We ran PBEsol with Hubbard-I f levels on LiYbO2 (space group I41/amd) and found that its calculated gap in the Hubbard-I limit, where it is zero or a 4f level sets it is 4.3 eV.